formula & system & theory & remark & EA (bulk band edge, mean of both faces) [eV] \\
\hline
free-standing HfO$_2$ slab (parent phase: polar orthorhombic Pca21, orientation: (110), cation layers: 8) & polar axis c, with 1 × (O replaced by 2 F) on each face per 36 Å² cell & one-shot HSE06 on r2SCAN+rVV10 orbitals and geometries & not checked against measurements; the k-mesh can miss a band edge & 2.88 \\